{"compound": "Mg15BeSn16P32", "space_group": "P-4", "method": "r²SCANh", "density [g/cc]": 3.45, "energy above the convex hull of competing phases [meV per atom]": 8}
{"compound": "KCdP", "space_group": "P63/mmc", "method": "r²SCAN", "density [g/cc]": 3.64, "energy above the convex hull of competing phases [meV per atom]": -91, "cohesive energy per atom [eV/atom]": 2.25}
{"compound": "NaSc5Ir4Au2", "space_group": "P4/mmm", "method": "GGA-PBEsol", "density [g/cc]": 11.25, "energy above the convex hull of competing phases [meV per atom]": 32, "electronic DOS g(EF) [per eV per atom]": 0.25}
{"compound": "α-CdSO4", "space_group": "Pmn21", "method": "r²SCAN+rVV10", "density [g/cc]": 4.82, "energy above the convex hull of competing phases [meV per atom]": -111, "cohesive energy per atom [eV/atom]": 4.22, "observed": "density 4.691 g/cm³ (given as specific gravity)"}
{"compound": "LiCd15Ge15BiAs32", "space_group": "P-4", "method": "HSEsol", "density [g/cc]": 5.64, "energy above the convex hull of competing phases [meV per atom]": 23}
{"compound": "BaIn3Ta4O12", "space_group": "R-3m", "method": "r²SCAN", "density [g/cc]": 7.72, "energy above the convex hull of competing phases [meV per atom]": 71, "cohesive energy per atom [eV/atom]": 6.41, "electronic DOS g(EF) [per eV per atom]": 0.08}
{"compound": "Sr3Nb4O12", "space_group": "Im-3", "method": "r²SCAN", "density [g/cc]": 5.37, "energy above the convex hull of competing phases [meV per atom]": 2, "cohesive energy per atom [eV/atom]": 6.56, "electronic DOS g(EF) [per eV per atom]": 0.20}
{"compound": "Ti2TaOs2Ag2", "space_group": "I4/mmm", "method": "r²SCAN", "density [g/cc]": 12.68, "energy above the convex hull of competing phases [meV per atom]": 192, "cohesive energy per atom [eV/atom]": 5.89, "electronic DOS g(EF) [per eV per atom]": 0.73}